| Compound | Space group | System | Method | Remark | Result |
|---|---|---|---|---|---|
| SnS(010) slab | Pnma, orthorhombic | t$_{film}$ = 8.0 Å | LDA | doubtful: it includes the strain energy of another functional's geometry | specific surface energy 0.52 J/m2 |
| HgGeNAs(11$\bar{2}$0) slab | P3m1, trigonal | t$_{film}$ = 3.9 Å | PBEsol+D3(BJ) | - | electron affinity (EA) 3.58 eV |
| Ni$_2$AsBi | P$\bar{6}$m2, hexagonal | substitutional Pb impurity at the Bi site (PbBi), 1 of 8 replaced | MACE-MPA-0 (machine-learned potential) | - | energy of substitution 0.21 eV |
| RbLuF$_4$ | R$\bar{3}$m, rhombohedral | - | GGA-PBEsol | - | length of lattice vector a 3.893 Å; c-axis length 21.74 Å |
| CrFeTe$_2$(010) slab | Imm2, orthorhombic | t$_{film}$ = 11.4 Å | GGA-PBE | - | magnetization M 1.66 μ_B/atom |
| ZrSSe | P3m1, trigonal | two-dimensional crystal, layer count 3 | HSE06@PBE | doubtful: differences from other cells or methods may come from unequal k-meshes, smearings or other settings | calculated minimum direct energy gap 2.198 eV |
| CaF2-type CoSi$_2$ | - | - | GGA-PBE | - | electronic density of states near the Fermi level (within about 0.2 eV) 0.350 states/eV per atom; mean Fermi velocity ⟨v$_F$⟩ 7.363 10⁵ m/s |
| BaSiN$_2$(001) slab | Cmce, orthorhombic | t$_{film}$ = 7.6 Å | GGA-PBEsol | - | electron affinity (EA) 1.38 eV |
| triclinic CaGe$_2$O$_5$ | - | neutral O vacancy (VO) (site 2 of 5), 32-atom host supercell, chemical potentials taken from the elemental phases | r²SCAN | - | E$_f$ 4.00 eV |
| ordered AlAs$_{0.5}$P$_{0.5}$(010) slab | Pmc2$_1$, orthorhombic | t$_{film}$ = 20.4 Å | GGA-PBE | - | electron affinity (EA) 3.96 eV |
| α-LaC$_2$(001) slab | - | t$_{film}$ = 6.5 Å | r²SCAN | - | E$_{vac}$ − E$_F$ 3.93 eV |
| GaAl$_2$PAs$_2$ | P3m1, trigonal | neutral interstitial Cu (Cu$_{i}$), 24-site supercell | rev-vdW-DF2 | doubtful | total spin moment m$_s$ of the cell 0.005 μ_B; max. atomic spin moment m$_s$ 0.000 μ_B |